[DFT-PBEsol] pyrite-type CdSe2: birefringence (n_e − n_o) = 0.000
[SOGGA] MgBa2SeO6 in Fm-3m, cubic: birefringence (n_e − n_o) = 0.000
[DFT-PBEsol] ordered CuI0.25Cl0.75 in P-43m, cubic: birefringence (n_e − n_o) = 0.000